Calculated properties

* Sn$_3$Cu$_8$ in C2/m, monoclinic: DFT-PBEsol average distance from the Cu site to its 12 nearest neighbors 2.718 Å
* Ni$_3$Cu$_3$Co$_2$ in Pm, monoclinic: DFT (r2SCAN) average distance from the Cu site to its 12 nearest neighbors 2.497 Å